Computed values

Within r2SCAN+rVV10, EtOH adsorbed on Si(100)-(2×1), with one Br on each dimer atom (adsorbed without dissociation, 0.85/nm²) is found to have a shortest nonbonded H···Br distance between adsorbate H and surface Br of 2.83 Å.